DFT results

* oxygen vacancy (V_O) close to the interface between amorphous SiO2 and amorphous InGaZnO4, a-SiO2 side of interface 2, d = 0.1 Å: r2SCAN (remark: one site in one model; a nearby site is lower; a lower state of another sort isn't counted; the same calculation in HSE06 missed its lab check) (+2/0) charge transition level above the VBM of amorphous InGaZnO4 1.00 eV
* H2O2* → OOH* + H* on Mo(110) precovered with 1.8 CH2CHCHCH2/nm², cell cross-section 1.12 nm^2: rev-vdW-DF2 (remark: this method missed its lab check on clean surfaces' barriers; the layer has a lower arrangement that the search missed; only an estimate, as no saddle converged; a reactant or product has no intact minimum; the clean surface's value is doubtful) ΔETS relative to the clean surface (gas-phase reference for both) 0.29 eV
* reaction Ni(tmeda)Cl2* → Ni(CH3N(CH3)CH2CHN(CH3)CH3)Cl2* + H* on Ni/Si-terminated NiSi(010) (axes b < a < c), tmeda: tetramethylethylenediamine: RPBE//rev-vdW-DF2 (remark: the surface itself rearranges; may be bound too weakly, as this method favours another spin; the path may rise further; a lower path, on which other bonds change too, may exist; it probably has a faster way to split; may include a sideways shift of the top layer, which this method favours; only an estimate, as no saddle converged; further bonds break past the saddle) reaction barrier measured from the adsorbed reactant 1.19 eV
* Rh(C2H4)2(acac) adsorbed on Rh(111) precovered with 7.6 CO per nm², 1.57 nm² cell, acac: acetylacetonate: optB88-vdW//rev-vdW-DF2 (remark: the same calculation in rev-vdW-DF2 missed its lab check on clean surfaces) binding energy to the surface (negative if bound) -1.86 eV
* Ru in Fm-3m, constant hydrostatic P = 4 GPa, tension ∥ [111], other σij relaxed, σ and ε referenced to the state under P alone: r2SCAN (remark: past the first instability in r2SCAN) enthalpy per atom at 5% tensile strain relative to zero strain 59.3 meV atom⁻¹, enthalpy per atom at 7.5% tensile strain relative to zero strain 125.9 meV atom⁻¹, enthalpy per atom at 10% tensile strain relative to zero strain 210.1 meV atom⁻¹, enthalpy per atom at 12.5% tensile strain relative to zero strain 306.8 meV atom⁻¹, enthalpy per atom at 15% tensile strain relative to zero strain 411.6 meV atom⁻¹, enthalpy per atom at 17.5% tensile strain relative to zero strain 520.4 meV atom⁻¹
* amorphous 1:3:2 indium-gallium-zinc oxide, O atom (bonded to 2 Ga and 2 Zn; 3.50 Å from the defect) at an O vacancy (charge 0; the missing O was bonded to 1 In, 1 Ga and 2 Zn; nearest metals In at 1.5 Å, Zn at 1.8 Å, Ga at 2.0 Å, Zn at 2.5 Å and Ga at 3.6 Å): r2SCAN (remark: not checked against measurements; a learned potential made the glass; with the core hole its sign may differ) O 1s binding energy shift in the initial-state approximation, relative to the O mean in the pristine film 0.05 eV, initial-state oxygen 1s core-electron binding energy minus that of the same atom without the defect 0.13 eV
* ZnEt2 adsorbed on 4H-SiC(000-1), with one H on each top C atom, adsorbed as the whole molecule, 1.02 per square nanometre: r2SCAN+rVV10 q_ads (Bader, net) -0.01 e, E_vac(after adsorption) − E_vac(before adsorption) 0.02 eV
* the reaction CH3OH* → CH3* + OH* on Ir(211) precovered with 1.6 (Cp) per nm², 1.82 nm² cell: harmonic transition-state theory on RPBE//rev-vdW-DF2 log10 k_fwd (s⁻¹) at 200 °C -2.9, log10 k_fwd (s⁻¹) at 300 °C -0.2, log10 k_fwd (s⁻¹) at 400 °C 1.8, log10 of the backward rate constant in site⁻¹ s⁻¹ at 300 °C and unit coverages -10.3, log10 of the reactive uptake coefficient at 300 °C, excluding site blocking by the layer -16.5
* Si2H6* → 2 SiH3* at the Si-terminated tetragonal MoSi2(112) surface covered beforehand by 19.4 Mo per square nanometre, cell cross-section 1.24 nm^2: optB88-vdW//rev-vdW-DF2 (remark: the same calculation in rev-vdW-DF2 missed its lab check on clean surfaces' barriers; the surface itself rearranges; the layer rearranges into a lower form than its reference; the path may rise further; only an estimate, as no saddle converged; further bonds break past the saddle) transition-state energy relative to the gas-phase reactant -2.91 eV
* GaN, Ca–H defect pair (Ca_Ga–H_i), charge +1, spin 1/2, about C1 symmetry, nucleus: Ga with 4 N at 1.92 to 1.96 Å, 1.96 Å from the atom with the most spin: HSE06 (remark: the isotropic part lacks core polarization) ⁶⁹Ga A-tensor eigenvalue of least magnitude -102 MHz, ⁶⁹Ga A-tensor eigenvalue of intermediate magnitude -107 MHz, ⁶⁹Ga A-tensor eigenvalue of largest magnitude -108 MHz
* the reaction CNH* → NH* + C* on Al/Cu-terminated θ-CuAl2(101): rev-vdW-DF2 (remark: this method missed its lab check) reaction barrier measured from the adsorbed reactant 0.95 eV
* amorphous In-Ga-Zn oxide (In:Ga:Zn = 3:1:1), H atom (neighbours Ga at 1.62 Å (which has 3 O), In at 2.02 Å (4 O); nearest O at 2.67 and 2.78 Å) at an O vacancy holding two H (charge +2; as one H on metal and a hydroxyl; the missing O was bonded to 2 In and 1 Ga; nearest metals Ga at 1.7 Å, In at 2.3 Å, In at 2.9 Å, In at 3.3 Å and Zn at 3.4 Å): HSE06 on r2SCAN geometries (remark: such values missed their lab check, which had only other elements; a learned potential made the glass; includes a lasting rearrangement of the glass) C_Q (e²qQ/h) of ²H 0.070 MHz, asymmetry parameter η of the electric field gradient tensor 0.30